First-principles data

Crystal	Symmetry	Case	Theory	Vacuum work function [eV]
Mg6Bi2N	Fm-3m, cubic	(111) surface plane, film thickness 20.8 Å	PBEsol	3.58